First-principles data

[RPBE on r2SCAN+rVV10 geometries] short-circuited W(110)/wurtzite Al0.67Sc0.33N(0001)/W(110) capacitor, 8 cation planes thick, ordered alloy with zigzag chains of the rarer cation, bcc W strained to fit the film, abrupt single-domain model, with 1 N added for each outermost cation at its top interface, polarized toward the top interface (remark: not checked against measurements): n-type Schottky barrier shift at the top interface with respect to the stoichiometric case = 0.38 eV
[HSE06] interstitial H near the interface of Al2O3 on Ge(001), 3.9 Å into the Ge from interface 1, the upper (001) face of Ge against Al2O3, bonded to 2 Ge at charge +1, bonded to 1 Ge at charge -1 (remark: one site in one model; this method missed its lab check; includes rebonding): ΔQ (+1/-1) = 8.8 amu^½ Å
[LDA on r2SCAN+rVV10 geometries] freestanding Hf0.5Zr0.5O2 membrane with (001) faces and 6 cation layers, derived from the monoclinic P21/c polymorph, planes alternating Hf and Zr, 2×1 in-plane supercell, unpassivated, 1 Ba substituting Hf plus 1 O vacancy per 53 Å² surface cell, dopants in the top cation layer at the lower-vacuum-level face of the undoped film (remark: not checked against measurements; includes a lasting rearrangement of the host): dopant solution energy per Ba atom, rock-salt BaO consumed and monoclinic HfO2 released = -2.140 eV per Ba, ΔE_vac(doped) − ΔE_vac(undoped), both taken as the originally higher-E_vac face minus the originally lower one = 1.72 eV
[rev-vdW-DF2] reaction Cu(P(CH3)3)(Cp)* → Cu(Cp)* + P(CH3)3* on Cu(111) (remark: this method puts whole depositions too far uphill): reaction energy for separately adsorbed reactants and products = -0.28 eV
[r2SCAN+rVV10] α-cristobalite SiO2(101) slab with single (Q3) silanols at a coverage of 4.9 nm⁻², N atom (in C8H17N2Ni; bonded to 2 C and Ni; accepting an H bond from O; one of 2 alike) of the adsorbed product of the step O-H* + Ni(iPr-amd)2 → O-Ni(iPr-amd)* + HiPr-amd (iPr-amd = N,N'-diisopropylacetamidinato), adsorbed at an areal density of 0.61/nm² (remark: the product may have lower forms): smallest bonded N–C distance = 1.35 Å, distance from N to its farthest bonded C neighbor = 1.47 Å, d(N–Ni) = 2.02 Å, H···A hydrogen-bond length (accepted from O) = 1.80 Å, perpendicular height above the outermost heavy atom of the adsorbate-free substrate = 1.8 Å
[LAK on r2SCAN geometries] amorphous oxide with a metal composition of In:Ga:Zn = 2:1:1, O atom (neighbours Ga at 1.82 Å (which has 4 O), In at 2.25 Å (6 O), In at 2.31 Å (6 O), In at 2.39 Å (6 O); 2.19 Å from the defect) at an O vacancy (charge +2; the missing O was bonded to 2 In and 1 Ga; nearest metals In at 2.0 Å, In at 2.3 Å, Ga at 2.5 Å, In at 3.1 Å and In at 3.4 Å) (remark: such values missed their lab check; a learned potential made the glass; includes a lasting rearrangement of the glass): ¹⁷O quadrupole coupling C_Q (eQV_zz/h) = -3.24 MHz, electric field gradient asymmetry parameter = 0.76
[r2SCAN+rVV10] SiH3(NMe2) adsorbed on AlN(10-10), with one F on each top Al and one H on each top N, coverage 1.08 per nm², intact (remark: not checked against measurements): binding energy to the surface (negative if bound) = -0.53 eV
[HSE06] HfZrO4 (Pc), complex formed by an yttrium dopant on a zirconium site and an oxygen-site vacancy (YZr–VO), polar orthorhombic phase, Hf and Zr in alternate (001) planes, charge +2, spin 1/2, on the O site with 1 Hf and 2 Zr at a mean 2.11 Å, about C1 symmetry, nucleus: O with 2 Hf at 2.06 to 2.34 Å, 1 Zr at 2.18 Å and 1 O at 2.30 Å, 2.3 Å from the atom with the most spin: principal component of A(¹⁷O) with the smallest absolute value = 14.1 MHz, ¹⁷O principal hyperfine coupling constant (middle by magnitude) = 15.3 MHz, largest-magnitude principal value of the ¹⁷O hyperfine tensor = -169 MHz, core spin-polarisation contribution to A_iso(¹⁷O) = 52.8 MHz
[transition-state theory on r2SCAN+rVV10] single Co atom adsorbed on the Ir(111) surface at a biaxial tensile strain of 1.5% (remark: not checked against measurements): rate constant k_hop(25 °C) per path, easiest direction = 3.6e+08 s⁻¹, rate constant k_hop(100 °C) per path, easiest direction = 2.1e+09 s⁻¹, rate constant k_hop(250 °C) per path, easiest direction = 1.6e+10 s⁻¹, rate constant k_hop(400 °C) per path, easiest direction = 5e+10 s⁻¹
[harmonic transition-state theory on r2SCAN+rVV10//rev-vdW-DF2] the reaction N2H4* → NH2NH* + H* on Ru(10-15) precovered with 2.2 tmm per nm², 1.35 nm² cell, tmm: trimethylenemethane (remark: the same calculation in rev-vdW-DF2 missed its lab check on clean surfaces' barriers; the layer rearranges into a lower form than its reference; the layer has a lower arrangement that the search missed; counts from the reactant's rearranged layer; the search may have missed a lower arrangement of the layer): log10(kf/s⁻¹) at 200 °C = 8.5, log10(kf/s⁻¹) at 300 °C = 9.4, log10(kf/s⁻¹) at 400 °C = 10.0, base-10 logarithm of the per-site reverse rate constant in s⁻¹ at 300 °C and unit coverages = 3.3
[r2SCAN with HSE06 band edges] zinc-blende GaP, gold at an interstitial site (Au_i) (remark: a lower state may be missing; a charge may not be stable; such peaks were too low in GaN): PL peak position for radiative hole capture by the 0 charge state = 0.68 eV
[r2SCAN] chromium at the coincidence-lattice interface of rhodium (111) with the oxygen-terminated (0001) face of α-quartz SiO2, one solute atom per 0.81 nm², with SiO2 strained -1.5% and -1.5% to fit a 13:4 surface-cell match at 13.9° rotation (remark: not checked against measurements; an idealized interface, with no sites tried inside the SiO2; the host has moments that may be an artifact; the fracture surfaces are metastable; the bare oxygen-rich face may have a lower form): E_seg,FS (solute, bulk Rh substitutional site to Rh fracture surface, negative if bound) = -0.39 eV